The (101) face of TlSe-type TlInTe2 (slab thickness = 10.7 Å) was studied in PW91, where its VBM depth below vacuum equals 4.47 eV.

O1-LiTiS2 was studied in r²SCAN, where its density of states N(E) averaged over approximately EF ± 0.2 eV equals 0.488 states/eV per atom and its avg. Fermi velocity vF equals 3.883 10⁵ m/s.